First-principles data

TiW3B4 [Pmm2], spin-orbit: if heavy by the Boltzmann equation for a metal (r2SCAN, scaled by Ziman's formula, with PBEsol's spin-orbit correction) -> phonon-limited resistivity at 77 K from the Ziman formula (r2SCAN, including any spin-orbit correction) 1.81 μΩ cm
AlGe [Pbca], temperature: 300 by Boltzmann equation in the hybrid HSE06 -> HSE06 average phonon linewidth-to-frequency ratio at room temperature 1.7 %, wave-like tunneling fraction of κ_L at room temperature from the Boltzmann transport equation with HSE06 2.54 %
PtBe2Al [Fm-3m], (100) facet, another cut by r2SCAN -> surface formation energy 1.57 J/m2
In2PS [P4/mmm] by r2SCAN -> ΔE_f -0.42 eV per atom